When monoclinic K2InGaSn4 (Cc, No. 9) (temperature: 600, carriers: holes, doping: 19) is calculated with DFT (r2SCAN), the longitudinal modulus, as AMSET was given it is 72 GPa.
When tetragonal BaGe2As2 (P4_2mc, No. 105) (temperature: 300, bands: hse06, carriers: holes, doping: 19) is calculated with strained cells' stresses (r2SCAN), the longitudinal modulus, as AMSET was given it is 91 GPa.
When tetragonal Ba2GeP4 (I-42d, No. 122) (temperature: 600, bands: hse06, carriers: electrons, doping: 19) is calculated with strained cells' stresses (r2SCAN), the longitudinal modulus, as AMSET was given it is 86 GPa.
When cubic BaSnO3 (Pm-3m) is calculated with strained cells' stresses (r2SCAN), the longitudinal modulus, as AMSET was given it is 296 GPa.
When SnGeTe2 (R3m) is calculated with strained cells' stresses (r2SCAN), the longitudinal modulus, as AMSET was given it is 37 GPa.
We ran strained cells' stresses (r2SCAN+rVV10) on orthorhombic BaMgHgSb2 (Pnma, No. 62) (temperature: 600, bands: hse06, carriers: holes, doping: 19) and found that its longitudinal modulus, as AMSET was given it is 66 GPa.
We ran strained cells' stresses (r2SCAN+rVV10) on triclinic CsInSb3As (P1, No. 1) (temperature: 600, bands: hse06, carriers: electrons, doping: 19) and found that its longitudinal modulus, as AMSET was given it is 32 GPa.
We ran strained cells' stresses (r2SCAN+rVV10) on NaAlBiSb3 (Pnma) (temperature: 600, bands: hse06, carriers: holes, doping: 19) and found that its longitudinal modulus, as AMSET was given it is 46 GPa.
We ran strained cells' stresses (r2SCAN+rVV10) on triclinic Tl2SiTe3 (P-1, No. 2) (temperature: 600, bands: hse06, carriers: electrons, doping: 19) and found that its longitudinal modulus, as AMSET was given it is 24 GPa.
When rhombohedral MgTe (R-3m, No. 166) (temperature: 900, bands: hse06, carriers: electrons, doping: 19) is calculated with strained cells' stresses (r2SCAN+rVV10), the longitudinal modulus, as AMSET was given it is 88 GPa.
We ran strained cells' stresses (r2SCAN+rVV10) on rhombohedral Tl3AsS3 (R3m, No. 160) (temperature: 600, bands: hse06, carriers: electrons, doping: 19) and found that its longitudinal modulus, as AMSET was given it is 39 GPa.
When rock-salt PbTe is calculated with strained cells' stresses (r2SCAN+rVV10), the longitudinal modulus, as AMSET was given it is 81 GPa.
We ran strained cells' stresses (r2SCAN) on Th3As4 (I-43d) (temperature: 600, bands: hse06, carriers: electrons, doping: 19) and found that its longitudinal modulus, as AMSET was given it is 175 GPa.
We ran strained cells' stresses (r2SCAN) on Mg3Bi2 (I-42d) (temperature: 600, bands: hse06, carriers: holes, doping: 19) and found that its longitudinal modulus, as AMSET was given it is 60 GPa.
When monoclinic PbSnS2 (P2_1/m, No. 11) (temperature: 600, bands: hse06, carriers: electrons, doping: 19) is calculated with strained cells' stresses (r2SCAN+rVV10), the longitudinal modulus, as AMSET was given it is 62 GPa.
When monoclinic LaBi3Te6 (C2/m, No. 12) (temperature: 900, bands: hse06, carriers: electrons, doping: 19) is calculated with strained cells' stresses (r2SCAN), the longitudinal modulus, as AMSET was given it is 47 GPa.